Computed values

formula, space group, case, method, ΔH_f [eV/atom], measured
InS, C2/m, -, optB86b-vdW, -0.6, InS (Pnnm): formation enthalpy -138.1 kJ/mol (298.15 K)
Al₂CaGa₂, I4/mmm, -, DFT-r2SCAN, -0.4, -
GeLiRuSc, F4̄3m, -, DFT-r2SCAN, -0.5, -
needle-like HfSe₃Sr, -, -, r²SCAN+rVV10, -1.9, -
As₂GeRu₃Sc₃, P6̄2m, -, DFT-r2SCAN, -1.0, -
CCl₂OTh₂, P4̄m2, -, r²SCAN+rVV10, -2.4, -
Cl₄Li₂Mg, Pmn2₁, -, DFT-PBEsol, -1.8, -
K2TiNiH6, P4/mmm, -, r²SCAN+rVV10, -0.1, -
Na2(NH2)Br, Cmm2, -, HSE06+D3, -0.8, -
CaMgSi, P4/nmm, -, rev-vdW-DF2, -0.5, -
ClTe, C2/m, -, r²SCAN+rVV10, -0.5, -
LuO₄Ta, I4₁/a, -, DFT-r2SCAN, -3.5, -
O₂SbY₂, I4/mmm, -, DFT-r2SCAN, -3.0, -
In₃Li₂, P4/mmm, -, DFT-r2SCAN, -0.3, -
K₂LiO₄V, P2₁/m, -, DFT-r2SCAN, -2.4, -
Ga₂O₁₂P₃Sb, C2, -, DFT-r2SCAN, -2.2, -
Lu2NiSn6, Cmmm, no spin, DFT-r2SCAN, -0.4, -
LiORb, P6₃/mmc, -, DFT-r2SCAN, -1.4, -
MgMo₃O₈Zn, P6₃mc, -, DFT-r2SCAN, -2.2, -
PSScZr, P4/mmm, -, DFT-r2SCAN, -1.8, -
C1b MnPtSn, -, -, r²SCAN+rVV10, -0.5, -
Li3IrGe, R3m, -, DFT-r2SCAN, -0.4, -
CuIr₄LiPt₂, P3m1, -, DFT-r2SCAN, -0.1, -
CaHg₂P₂, P3̄m1, -, DFT-r2SCAN, -0.4, -
Cl₃Sc₂Se₃Y, Pmmn, -, r²SCAN+rVV10, -2.3, -
LiSbSr, F4̄3m, -, DFT (LDA), -0.8, -
BrCl₂CsHg, P4/mbm, non-spin-polarized, r²SCAN+rVV10, -1.4, -
Cl₇In₂Tl₃, P1, -, optB86b-vdW, -1.1, -
AuH₂P, P4₁, -, r²SCAN+rVV10, -0.1, -
GaGe3Si6, I-4m2, no spin, DFT-r2SCAN, 0.0, -
AgPo₂Y, P3m1, -, DFT-HSE06, -0.9, -
MgP₄Zr₃, Pm3̄m, -, DFT-r2SCAN, -1.3, -